DFT results

| Compound | Symmetry | System | experiment | Theory | Remark | Surface energy per unit area [J/m²] |
|---|---|---|---|---|---|---|
| wurtzite AlP(10-10) surface | P6_3mc | 6.7 Å slab | - | LDA | - | 0.94 |
| B2 AlCo(110) surface | Pm-3m | 8.1 Å slab | - | r2SCAN | doubtful: it includes the strain energy of another functional's geometry | 2.48 |
| wurtzite InN | P63mc | (11-20) surface, 7.1 Å film | - | MS2 | doubtful: it includes the strain energy of another functional's geometry | 1.41 |
| orthorhombic Mo2C(001) surface | - | 5.2 Å slab | - | PBEsol | - | 3.55 |
| Nb(110) surface | Im-3m | 13.8 Å slab | Nb (Im-3m): mean surface energy = 2.1 J/m² (high temperature, printed temperature unit doubtful) | LDA | - | 2.43 |
| NiCuIn | P3m1 | (11-20) surface, 10.6 Å film | - | MACE-MPA-0 (machine-learned potential) | - | 1.00 |
| Ni2Cu5 | C2/m | (100) surface, 4.0 Å film | - | MACE-MPA-0 (machine-learned potential) | - | 1.80 |
| β-FeB(001) surface | Pnma | 6.0 Å slab | - | PBE | - | 2.70 |
| NiPtGeSi(010) surface | Pmn2_1 | 10.8 Å slab | - | PBE | doubtful: it includes the strain energy of another functional's geometry | 1.30 |
| TaInO2S2(100) surface | Cmmm | 13.5 Å slab | - | SevenNet-l3i5 (machine-learned potential) | - | 0.69 |
| hcp Cu(0001) surface | - | 10.3 Å slab | Cu (Fm-3m): mean surface energy = 1.725 J/m² | r2SCAN | doubtful: it includes the strain energy of another functional's geometry | 1.53 |
| antifluorite Mg2Ge(111) surface | Fm-3m | 11.1 Å slab | - | PW91 | doubtful: it includes the strain energy of another functional's geometry | 0.57 |
| fluorite-type CoSi2 | Fm-3m | (110) surface, 15.0 Å film | - | PBEsol | - | 1.98 |
| face-centered cubic Ag(110) surface | - | 10.0 Å slab | Ag (Fm-3m): mean surface energy = 1.1 J/m² (at the melting point) | EAM (force field) | - | 0.76 |
| Al8Nb3(110) surface | C2/m | 7.1 Å slab | - | PBE | - | 1.84 |
| CdMgTe2(11-20) surface | P3m1 | 6.8 Å slab | - | PBE | doubtful: it includes the strain energy of another functional's geometry | 0.26 |